Simulation summary

| Formula | Space group | Case | Theory | Average Be–N bond length over 3 bonds to the defect Be [angstrom] |
|---|---|---|---|---|
| wurtzite GaN | #186 | Be(Ga)-As(N) associate, charge 0, Cs symmetry | HSE06 at r2SCAN's lattice | 1.732 |